DFT results

According to r²SCAN+rVV10 + transition-state theory with a kT/h prefactor, an O vacancy near the interface of amorphous SiO2 on monolayer MoS2 (3.2 Å into the amorphous SiO2 from interface 1, total charge 0, reaction: Si-Si + H2 → Si-H + H-Si) (remark: one path at one site in one model; may include a change elsewhere in the stack; not checked against measurements) has an order of magnitude, log10(k/s⁻¹), of the forward rate with zero-point vibrational energy correction at 125 °C of -15.9, an order of magnitude, log10(k/s⁻¹), of the forward rate with zero-point vibrational energy correction at 400 °C of -3.9, a log10 of the backward rate constant in s⁻¹, including ZPE correction, at 125 °C of -23.8 and a log10 of the backward rate constant in s⁻¹, including ZPE correction, at 400 °C of -8.6.